Simulation summary

RS-DDH run on TiN3Cl3 (P-1), S substituting for Cl (site 2 of 3), 1 in 12 finished: calculated widest gap near the Fermi level = 2.919 eV, calculated gap between filled and empty levels = 2.919 eV, net spin moment of the cell = 1 μB, largest spin moment on one atom = 0.620 μB
MACE-MPA-0 (machine-learned potential) run on BaGa5 (P6/mmm) finished: volume = 23.5 Å³ per atom
DFT (r2SCAN) run on (001) Cs₂AgCl surface (Cmcm), film thickness 14.6 Å finished: electron affinity = 1.72 eV
DFT-PBEsol run on MgSn2As2, (11-20) film, about 8 Å thick (on the ordered crystal's own axes) finished: density of states within about 0.2 eV of the Fermi level = 0.182 states/eV per atom